{"compound": "In4Al2AsSb5", "space_group": "C2, no. 5", "method": "r2SCAN meta-GGA", "directional harmonic mean hole mass ⟨1/mh*⟩⁻¹ [m0]": 0.095}
{"compound": "Cs4RhO4", "space_group": "C2/m, no. 12", "method": "GGA-PBEsol", "remark": "doubtful", "directional harmonic mean hole mass ⟨1/mh*⟩⁻¹ [m0]": 2.388}
{"compound": "RaSr2S3", "space_group": "P-3m1, no. 164", "method": "r2SCAN-L", "directional harmonic mean hole mass ⟨1/mh*⟩⁻¹ [m0]": 0.614}
{"compound": "Sb4S2SeTe3", "space_group": "Cm, no. 8", "method": "DFT-LDA", "directional harmonic mean hole mass ⟨1/mh*⟩⁻¹ [m0]": 0.202}
{"compound": "ordered GaSe0.5S0.5", "space_group": "Pm, no. 6", "method": "PBEsol+D3(BJ)", "directional harmonic mean hole mass ⟨1/mh*⟩⁻¹ [m0]": 0.346}
{"compound": "BaMgS2O8", "space_group": "R-3, no. 148", "method": "r2SCAN meta-GGA", "directional harmonic mean hole mass ⟨1/mh*⟩⁻¹ [m0]": 2.815, "modulus of rigidity (Hill average) [GPa]": 38.49, "Young's modulus (Voigt–Reuss–Hill average) [GPa]": 94.98, "elastic constant C11 [GPa]": 127.1, "elastic constant C12 [GPa]": 30.93, "elastic constant C13 [GPa]": 41.02}
{"compound": "Sn3Cl8", "space_group": "P21/c, no. 14", "method": "r2SCAN+rVV10", "directional harmonic mean hole mass ⟨1/mh*⟩⁻¹ [m0]": 1.249}
{"compound": "PbCdHg2Se4", "space_group": "I-42m", "method": "DFT-LDA", "directional harmonic mean hole mass ⟨1/mh*⟩⁻¹ [m0]": 0.735}